DFT results

Q: What does PBE give for AlGa5PAs2Sb3 (Pm)?
A: The energy of mixing ΔE_mix (reference states: Ga6PAs2Sb3 and Al6PAs2Sb3, both in space group Pm) is 9.048 meV per atom.